Relaxed structures from a DFT study of the aqueous cleavage of the Si-O bond of Si(CH3)(OH)2-OSiH3 (a cluster model of a low-k organosilicate) by H2O2 (keeping its O-O bond); 3 further explicit waters

They can include metastable forms and fragments. Learned potentials proposed many of the starting structures.

The reactants' complex (1 C, 16 H, 8 O and 2 Si atoms, singlet), relaxed in B3LYP-D4 in a continuum of water:
27
pbc="F F F"
C -2.323 0.122 1.733
Si -1.062 0.534 0.465
O 0.435 0.51 1.173
O -1.128 -0.57 -0.759
O -1.313 2.025 -0.17
Si -0.686 3.337 -0.938
O 1.892 -2.388 0.959
O 1.375 -1.877 2.204
O 2.508 -0.103 -0.464
O -0.361 -3.159 -0.224
O 0.769 -0.129 -2.6
H -2.162 -0.897 2.119
H -2.268 0.826 2.578
H -3.336 0.174 1.304
H 1.227 0.524 0.581
H -0.5 -0.418 -1.52
H 0.568 3.767 -0.272
H -1.686 4.428 -0.879
H -0.395 3.003 -2.354
H 1.069 -2.753 0.513
H 1.002 -0.998 1.942
H 3.433 0.184 -0.41
H 2.461 -0.982 -0.017
H -0.743 -2.267 -0.408
H -0.983 -3.582 0.388
H 0.7 0.755 -2.995
H 1.509 -0.066 -1.952

The products' complex (1 C, 16 H, 8 O and 2 Si atoms, singlet), relaxed in B3LYP-D4 in a continuum of water:
27
pbc="F F F"
C -3.093 0.206 2.277
Si -1.732 0.553 1.096
O -0.448 1.167 1.904
O -2.244 1.496 -0.139
O 1.932 -1.105 0.481
Si 2.957 -1.994 -0.472
O -0.582 -1.787 1.147
O -1.239 -0.846 0.258
O -0.418 -0.844 -2.409
O -0.181 1.803 -1.917
O 1.593 1.519 0.115
H -3.972 -0.193 1.749
H -2.773 -0.531 3.03
H -3.392 1.127 2.804
H 0.357 1.382 1.373
H -1.579 1.724 -0.835
H 2.935 -3.372 0.067
H 2.494 -2.003 -1.885
H 4.333 -1.442 -0.423
H 0.377 -1.598 0.947
H 1.861 -0.123 0.32
H -0.662 -0.977 -1.465
H 0.421 -1.316 -2.525
H -0.161 2.4 -2.68
H -0.209 0.878 -2.277
H 2.34 2.135 0.161
H 1.083 1.742 -0.704

An intermediate (1 C, 16 H, 8 O and 2 Si atoms, singlet), relaxed in B3LYP-D4 in a continuum of water:
27
pbc="F F F"
C -0.004 0.58 -2.093
Si 0.534 0.913 -0.327
O 0.972 -0.428 0.65
O 0.356 2.394 0.475
O 2.212 1.249 -0.697
Si 3.301 1.181 -1.9
O -1.252 0.625 0.157
O -1.603 1.032 1.513
O -2.562 -1.675 -0.34
O -0.478 -1.037 2.608
O -1.882 -3.017 1.869
H -1.036 0.217 -2.196
H 0.088 1.511 -2.678
H 0.668 -0.162 -2.556
H 1.932 -0.548 0.713
H 1.184 2.886 0.56
H 3.466 -0.203 -2.425
H 4.62 1.638 -1.388
H 2.924 2.054 -3.045
H -3.496 -1.447 -0.46
H -1.057 1.847 1.604
H -2.1 -0.81 -0.163
H -2.646 -3.185 2.443
H 0.21 -0.913 1.839
H -1.056 -0.231 2.426
H -1.051 -1.871 2.372
H -2.249 -2.6 1.039

An intermediate (1 C, 16 H, 8 O and 2 Si atoms, singlet), relaxed in B3LYP-D4 in a continuum of water:
27
pbc="F F F"
C -0.365 1.601 2.125
Si -1.002 0.12 1.193
O -1.458 0.292 -0.416
O -0.706 -1.439 1.709
O 0.846 -0.1 0.432
Si 1.792 -1.489 0.448
O -3.523 -0.755 1.398
O -2.622 0.286 1.88
O -0.493 -0.964 -2.638
O 1.594 0.624 -3.368
O 1.764 1.832 -0.97
H 0.424 1.289 2.827
H 0.083 2.327 1.428
H -1.157 2.11 2.694
H -2.4 0.477 -0.543
H -1.449 -1.882 2.145
H 1.108 -2.608 -0.231
H 3.013 -1.126 -0.311
H 2.16 -1.847 1.833
H -3.854 -1.131 2.232
H 1.194 0.699 -0.111
H -0.272 -1.878 -2.404
H -0.828 -0.555 -1.801
H 0.875 -0.023 -3.144
H 2.381 0.084 -3.537
H 1.163 2.593 -0.972
H 1.733 1.462 -1.895
